Computed values

According to PBEsol, h-ZrRuP in P-62m (-1% biaxial strain in the (11-20) plane) has an E_strain of 3.648 meV atom⁻¹ and a mean in-plane stress (negative in compression) of -4.003 GPa.
According to GAM, In2B2PAs3 in Cm ((010) biaxial strain, ε = -0.75%) has an E_strain of 1.304 meV atom⁻¹ and a mean in-plane stress (negative in compression) of -1.284 GPa.